According to r2SCAN+rVV10, tetrakis(dimethylamido)hafnium adsorbed on a full inhibitor layer of (dimethylamino)trimethylsilane (bound by SiMe3(NMe2) → SiC4H12N* + CH3*; 0.9 per nm²) on bare a-Al2O3 (1.11 nm² cell) (remark: one patch of a glass that a learned potential made) has a closest approach of the molecule's H to any surface Al atom of 2.97 angstrom, a h(Hf) of the precursor above the uppermost heavy atom of the unperturbed layer of 0.9 angstrom and a net molecular charge in the adsorbed state (Bader partitioning) of -0.01 e.